Computed values

Ta2Mo (001) surface (P4/nmm), 9.8 Å film; SevenNet-l3i5 (machine-learned potential); surface energy: 2.34 J/m²
dinickel boride (Ni2B) (Pnma), neutral nickel vacancy (VNi) (15-fold site), 24-atom cell, Ni-rich; DFT-PBEsol; formation energy: 1.83 eV
SrCaPb2Te4 (P2/m); DFT-r2SCAN; volume: 35.3 Å³ per atom
Hf2STe3 (C2/m), sheet, 3 layers; r2SCAN+D3(BJ); cleavage energy: 0.29 J/m²
Mo4InGeC2 (11-20) surface (P-6m2), 4.7 Å film; DFT-HSE06; density of states within about 0.2 eV of the Fermi level: 0.469 states/eV per atom
InGa3Se4, neutral Ga vacancy (site 1 of 3) in a sheet, 32-atom cell; DFT-PBEsol (remark: doubtful); net spin moment of the cell: 0.242 μB; largest spin moment on one atom: 0.009 μB
ScZrZn2 (110) surface (P4/mmm), 11.5 Å film; DFT-r2SCAN; work function: 3.93 eV
Ba3NF3 (P21/m); DFT-PBEsol; volume: 22.2 Å³ per atom
NpCo2 (Fd-3m), substitutional nickel on the cobalt site (NiCo), 1 in 16; DFT (LDA) (remark: doubtful: it includes the strain energy of another functional's geometry); substitution energy: 0.11 eV
vanadium (V) (Pm-3n); DFT (LDA); density of states within about 0.4 eV of the Fermi level: 1.456 states/eV per atom
Ba4PbAt4 (110) surface (C2/m), 9.6 Å film; WC; ionization energy: 3.12 eV
FePd3Pt (Cm); EAM (force field); bulk modulus: 219 GPa
LaRuIrP2 (100) surface (P4/nmm), 6.3 Å film; DFT-r2SCAN; density of states within about 0.2 eV of the Fermi level: 0.730 states/eV per atom
Zr4TiZn (100) surface (Cmmm), 10.8 Å film; DFT-HSE06; density of states within about 0.2 eV of the Fermi level: 1.026 states/eV per atom
V2TaNbO8 (Immm); DFT-PBEsol; magnetic moment: 0.31 μB per atom
zinc gallate (ZnGa2O4) (I41/amd), substitutional molybdenum on the zinc site (MoZn), 1 in 4; DFT-r2SCAN (remark: doubtful: the moment doesn't fit the electron count, so bands are partly filled on this k-mesh); net spin moment of the cell: 3.708 μB; largest spin moment on one atom: 2.904 μB
Li2SrSe2 (11-20) surface (P-3m1), 12.9 Å film; DFT-HSE06; ionization energy: 5.36 eV
Al2GeTe (I-42d), (110) surface, 10.5 Å film; DFT-HSE06; electron affinity: 4.24 eV
Co3Si (Fm-3m), neutral Si-on-Co antisite (next to 4 Co and 4 Si), 32-atom cell; r2SCAN-L; density of states within about 0.4 eV of the Fermi level: 0.862 states/eV per atom; spin polarisation near the Fermi level: -49.56 %; net spin moment of the cell: 25.62 μB; largest spin moment on one atom: 1.494 μB
BaScTe3 (C2/m); PET-OMAD-S+D3(BJ) (machine-learned potential) (remark: without LO-TO splitting); highest zone-center phonon: 245 cm⁻¹
TiRh2Co (C2/m); GAM (remark: doubtful); volume: 13.8 Å³ per atom
Au3Ag2In (P-6m2), (11-20) surface, 5.9 Å film; HSE12s (remark: doubtful); density of states within about 0.2 eV of the Fermi level: 0.227 states/eV per atom
MgHg2S3 (Cmc21), (100) surface, 6.1 Å film; DFT-HSE06; surface energy: 0.21 J/m²
Mn2TiSe4 (010) surface (Cm), 8.7 Å film; DFT-PBEsol; surface energy: 0.70 J/m²
Si5C (P2/m), O substituting for C, 1 in 4; DFT-PBEsol; density of states within about 0.4 eV of the Fermi level: 0.116 states/eV per atom
MoCu3Se4 (P-43m); r2SCAN+D3(BJ); density of states within about 0.4 eV of the Fermi level: 0.743 states/eV per atom
In5As2Sb3 (11-20) surface (R-3m), 6.1 Å film; DFT (LDA); work function: 4.34 eV
FeIr6Pt (P4/mmm), neutral Ir vacancy (next to 8 Ir and 4 Pt), 32-atom cell; r2SCAN+rVV10; density of states within about 0.4 eV of the Fermi level: 0.990 states/eV per atom; spin polarisation near the Fermi level: 10.07 %; net spin moment of the cell: 12.69 μB; largest spin moment on one atom: 3.205 μB
PtAg3 (Pm-3m), substitutional copper on the silver site (CuAg), 1 in 24; PET-MAD-S 1.6 (machine-learned potential); substitution energy: 0.12 eV
Bi3Sb3S4Te5 (P1), sheet, 1 layer; r2SCAN+D3(BJ); mean distance to the nearest neighbour: 2.822 Å; height between the outermost atoms: 7.277 Å; lattice constant a: 4.163 Å; lattice constant b: 21.62 Å
NiAu4Zn3 (110) surface (P4/mmm), 11.1 Å film; DFT-PBEsol; work function: 4.94 eV
RuPt12Pd3 (P4/mmm), substitutional silver on the platinum site (AgPt) (site 4 of 5), 1 in 24; DFT-PBEsol; density of states within about 0.4 eV of the Fermi level: 1.438 states/eV per atom